First-principles data

Within DFT-r2SCAN, N on O's site next to a vacancy of O in rhombohedral LaAlO3 (R-3c) (charge +1) (remark: such values missed their lab check, which had only other elements) is found to have an initial-state Al 2p binding-energy shift from the perfect crystal (one atom 1.5 Å from the defect's centre) of -0.26 eV, an initial-state La 3d binding-energy shift from the perfect crystal (one atom 2.3 Å from the defect's centre, the lower in value of 2 sorts there) of -0.22 eV, an initial-state La 3d binding-energy shift from the perfect crystal (one atom 2.3 Å from the defect's centre, the higher in value of 2 sorts there) of 0.01 eV, an initial-state Al 2p binding-energy shift from the perfect crystal (one atom 3.0 Å from the defect's centre) of -0.13 eV, an initial-state Al 2p binding-energy shift from the perfect crystal (one atom 3.1 Å from the defect's centre) of 0.22 eV and an initial-state La 3d binding-energy shift from the perfect crystal (one atom 3.5 Å from the defect's centre) of 0.10 eV.